HSE06 hybrid DFT predicts that a near-interface Si vacancy in a pseudomorphic Si0.5Ge0.5/Si(001) heterostructure (depth 7.5 Å in Si (interface 1), site coordinated by 4 Si) (remark: one site in one model) has a total spin magnetic moment (q = 0) of 0.00 Bohr magnetons and a shortest Si-Si distance across the vacancy in charge state 0 of 2.95 Å. HSE06 hybrid DFT predicts that Si-site B complexed with H in the vicinity of the Si(001)–Si4O5N2 interface (Si side of interface 1, d = 1.1 Å) (remark: one site in one model) has a total spin magnetic moment (q = 0) of 0.00 Bohr magnetons. HSE06 hybrid DFT predicts that interstitial O near the interface of amorphous HfO2 on amorphous InGaZn4O7 (0.1 Å into the amorphous InGaZn4O7 from interface 2, bonded to 2 O at charge +2, bonded to 1 Ga + 1 Hf + 1 Zn at charge -2) (remark: one site in one model) has a total spin magnetic moment (q = -1) of 1 Bohr magnetons, an O–Ga bond length, the shortest bond of the O atom, in charge state -1 of 1.841 Å, an IAO partial charge on O (charge state -1) of -0.73 e and a maximum Hirshfeld spin moment on a single atom (O), charge state -1 of 0.55 Bohr magnetons. HSE06 hybrid DFT predicts that a Si vacancy with added H near the interface of nitrided SiO2 on 4H-SiC(11-20) (2.2 Å into the 4H-SiC from interface 1) (remark: one site in one model) has a total spin magnetic moment (q = -2) of 1 Bohr magnetons, a H–C bond length, the shortest bond of the H atom, in charge state -2 of 1.098 Å, an IAO partial charge on H (charge state -2) of 0.24 e and a maximum Hirshfeld spin moment on a single atom (C), charge state -2 of 0.55 Bohr magnetons. HSE06+D3(BJ) gives an O vacancy near the interface of a-HfO2 on ML WS2 (1.6 Å from interface 2 in a-HfO2, coordinated by 3 Hf) (remark: one site in one model) a total spin magnetic moment (q = 0) of 0.00 Bohr magnetons, a shortest Hf-Hf distance across the vacancy in charge state 0 of 3.12 Å and a maximum Hirshfeld spin moment on a single atom (Hf), charge state 0 of -0.05 Bohr magnetons. HSE06 hybrid DFT gives a Ga dangling-bond site backed by three N and substituted with Si, near the interface of SiO2 on the polar orientations of Al0.25Ga0.75N (in Al0.25Ga0.75N, 0.5 Å from the metal-polar Al0.25Ga0.75N(0001)/SiO2 interface (no. 1)) (remark: one site in one model) a total spin magnetic moment (q = +1) of 1 Bohr magnetons, a Si–N bond length, the shortest bond of the Si atom, in charge state +1 of 1.796 Å, an IAO partial charge on Si (charge state +1) of 1.12 e and a maximum Hirshfeld spin moment on a single atom (Si), charge state +1 of 0.58 Bohr magnetons. HSE06 hybrid DFT predicts that N on O's site near the interface of amorphous SiO2 on amorphous InGaZnO4 (1.3 Å into the amorphous InGaZnO4 from interface 1, at a site bonded to 1 Ga + 2 In) (remark: one site in one model) has a total spin magnetic moment (q = -1) of 0.00 Bohr magnetons, a N–Ga bond length, the shortest bond of the N atom, in charge state -1 of 1.874 Å and an IAO partial charge on N (charge state -1) of -1.08 e. HSE06 hybrid DFT predicts that interstitial H near the interface of pseudomorphic In0.5Ga0.5P on GaAs(001) (5.3 Å into the In0.5Ga0.5P from interface 1, bonded to 1 P at charge +1, bonded to 1 Ga at charge -1) (remark: one site in one model) has a total spin magnetic moment (q = 0) of 1 Bohr magnetons, a H–P bond length, the shortest bond of the H atom, in charge state 0 of 1.476 Å, an IAO partial charge on H (charge state 0) of -0.03 e and a maximum Hirshfeld spin moment on a single atom (In), charge state 0 of 0.26 Bohr magnetons. HSE06 hybrid DFT gives F adatom on free-standing monolayer 2H-WTe2 (remark: such sites, shapes and spins missed their lab check) a net magnetic moment from spin at q = +1 of 0.0 Bohr magnetons, a distance from F to the nearest Te atom, charge state q = +1 of 1.93 Å, a height of the F atom above the outermost atomic plane (q = +1) of 1.46 Å, a Bader charge of the F atom in charge state +1 of -0.70 e, a net magnetic moment from spin at q = 0 of 1 Bohr magnetons and a distance from F to the nearest Te atom, charge state q = 0 of 2.09 Å. HSE06 hybrid DFT predicts that C interstitial near the amorphous Al2O3/amorphous InGaZn4O7 interface (3.5 Å into the amorphous InGaZn4O7 from interface 2, bonded to 3 O at charge +4, bonded to 1 In + 2 O at charge +2) (remark: one site in one model) has a total spin magnetic moment (q = +3) of 1 Bohr magnetons, a C–O bond length, the shortest bond of the C atom, in charge state +3 of 1.312 Å, an IAO partial charge on C (charge state +3) of 0.35 e and a maximum Hirshfeld spin moment on a single atom (C), charge state +3 of 0.33 Bohr magnetons. HSE06 hybrid DFT predicts that Ga_Si near the Si3N4/GaN polar-face interfaces (1.7 Å inside the a-Si3N4 layer, measured from interface 1 with the Ga-face (0001) of GaN, site bonded to 4 N atoms) (remark: one site in one model) has a total spin magnetic moment (q = +1) of 0.00 Bohr magnetons, a Ga–N bond length, the shortest bond of the Ga atom, in charge state +1 of 1.802 Å and an IAO partial charge on Ga (charge state +1) of 0.93 e. HSE06 hybrid DFT gives oxygen vacancy with incorporated hydrogen near the interface between amorphous ZrO2 and the amorphous Al2O3 beneath it (distance from interface 1 into the amorphous Al2O3: 0.9 Å) (remark: one site in one model) a total spin magnetic moment (q = +1) of 0.00 Bohr magnetons, a H–Al bond length, the shortest bond of the H atom, in charge state +1 of 1.650 Å and an IAO partial charge on H (charge state +1) of -0.28 e.